compound	system	theory	remark	threshold defect concentration (lowering the lattice thermal conductivity at 300 K by 10%) [cm⁻³]	threshold defect concentration (lowering the lattice thermal conductivity at 300 K by 50%) [cm⁻³]
B3 AlAs	$\mathrm{Be_{Al}}$ center, charge state -1, free-carrier scattering neglected	PBEsol (partly with r2SCAN force constants) + T-matrix and Boltzmann transport	the same calculation in r2SCAN missed its lab check on dopants that give free carriers; the defect's scattering is probably a little low	4.2e+19	7.2e+20